Computed values

r²SCAN+rVV10 predicts that the reaction O-Zr(C5H5)(NMe2)2* + H2O → O-Zr(C5H5)(NMe2)(OH)* + HNMe2 (co-reactant's ligand exchange; following O-H* + ZrCp(NMe2)3 → O-Zr(C5H5)(NMe2)2* + HNMe2; the grafted Zr is bonded to two O and one OH of the surface) on hydroxylated monoclinic HfO2(001), with 7.6 bridging OH per nm² (1.06 nm² cell) has a q_Hirshfeld(reacting Zr) at the TS of 0.96 e, a q_Hirshfeld(reacting N) at the TS of -0.24 e, a q_Hirshfeld(reacting O) at the TS of -0.22 e, a q_Hirshfeld(reacting H) at the TS of 0.11 e and an E_HOMO − E_vac of the slab after the reaction step with any gaseous product removed of -5.86 eV.